formula	symmetry	method	result
Zr4Pt2C	Fd-3m	DFT (r2SCAN)	ΔEf -1.01 eV/atom
MnCrO6Se	P21	r2SCAN+U+rVV10	maximum on-site magnetic moment 4.15 Bohr magnetons; spontaneous magnetization 0.00 T; FM stabilisation energy against the most favourable competing order -9 meV per magnetic atom